Simulation summary

formula; space group; system; method; temperature coefficient of the phonon-limited resistivity at 300 K (r2SCAN, with any spin-orbit correction) [% per K]
Th2C; R-3m; -; Ziman's formula (on r2SCAN's electron-phonon coupling, with PBEsol's spin-orbit correction); 0.366
PbSc₄Te₃; No. 139; -; Ziman's formula (on r2SCAN's electron-phonon coupling, with PBEsol's spin-orbit correction); 0.356
Hf₂NbSi₂; No. 127; -; Ziman's formula (on r2SCAN's electron-phonon coupling, with PBEsol's spin-orbit correction); 0.381
Ta2Re; P-3m1; -; Ziman's formula (on r2SCAN's electron-phonon coupling, with PBEsol's spin-orbit correction); 0.363
ScIn2Te4; R-3m; -; Ziman's formula (on r2SCAN's electron-phonon coupling, with PBEsol's spin-orbit correction); 0.341
LiZr₃Te₆; No. 162; spin-orbit: if heavy; Ziman's formula (on r2SCAN's electron-phonon coupling, with PBEsol's spin-orbit correction); 0.346
ZrTa₂B₄; No. 71; -; Ziman's formula (on r2SCAN's electron-phonon coupling, with PBEsol's spin-orbit correction); 0.469
Sc₃Sb₂Se; No. 71; -; Ziman's formula (on r2SCAN's electron-phonon coupling, with PBEsol's spin-orbit correction); 0.367
Hf3O; R-3c; -; Ziman's formula (on r2SCAN's electron-phonon coupling, with PBEsol's spin-orbit correction); 0.365
Ta₅Se₂; No. 139; -; Ziman's formula (on r2SCAN's electron-phonon coupling, with PBEsol's spin-orbit correction); 0.352
Hf₂Ti₃C₄; No. 12; -; Ziman's formula (on r2SCAN's electron-phonon coupling, with PBEsol's spin-orbit correction); 0.498
HfVP; No. 62; -; Ziman's formula (on r2SCAN's electron-phonon coupling, with PBEsol's spin-orbit correction); 0.399
TaV₄Tc₃; No. 229; spin-orbit: if heavy; Ziman's formula (on r2SCAN's electron-phonon coupling, with PBEsol's spin-orbit correction); 0.393
SrPtCd; No. 62; -; Ziman's formula (on r2SCAN's electron-phonon coupling, with PBEsol's spin-orbit correction); 0.344
Sc₄SbTe₃; No. 164; spin-orbit: if heavy; Ziman's formula (on r2SCAN's electron-phonon coupling, with PBEsol's spin-orbit correction); 0.359
BaPd₃Sb; No. 74; -; Ziman's formula (on r2SCAN's electron-phonon coupling, with PBEsol's spin-orbit correction); 0.345